First-principles data

crystal & space group & method & colour CIELAB (L*) & colour CIELAB (a*) & colour CIELAB (b*) & colour CIELAB (C*) \\
\hline
tetragonal HfPt₅Ge & P4/mmm, No. 123 & r2SCAN meta-GGA & 81 & 2 & -4 & 4 \\